{"compound": "gaseous Al(Me-amd)", "system": "name: (N,N'-dimethylacetamidinato)aluminium", "method": "ωB97X-D3(BJ)", "zero-point energy [eV]": 3.573}
{"compound": "gaseous SiCl(OMe)2⁺", "system": "singlet, cation of: chlorodimethoxosilicon", "method": "ωB97X-D3(BJ)", "zero-point energy [eV]": 2.423}
{"compound": "gaseous BiCl2⁻", "system": "triplet, anion of: bismuth dichloride", "method": "ωB97X-D3(BJ)", "zero-point energy [eV]": 0.032}
{"compound": "gaseous AlMe3(thf)⁺", "system": "doublet, cation of: trimethyl(tetrahydrofuran)aluminium", "method": "ωB97X-D3(BJ)", "zero-point energy [eV]": 6.148}
{"compound": "gaseous CHFI⁻", "system": "singlet, anion of: fluoroiodomethyl radical", "method": "ωB97X-D3(BJ)", "zero-point energy [eV]": 0.410}
{"compound": "gaseous MoBr2(CO)⁻", "system": "quartet, anion of: dibromo(carbonyl)molybdenum", "method": "ωB97X-D3(BJ)", "zero-point energy [eV]": 0.241, "lowest harmonic wavenumber [cm-1]": 52, "highest harmonic wavenumber [cm-1]": 1910}
{"compound": "gaseous Nb(NtBu)(NEt2)⁺", "system": "doublet, rearranged, cation of: (tert-butylimido)(diethylamido)niobium", "method": "ωB97X-D3(BJ)", "zero-point energy [eV]": 7.294}
{"compound": "gaseous RuCl2", "system": "name: ruthenium dichloride", "method": "ωB97X-D3(BJ)", "zero-point energy [eV]": 0.057}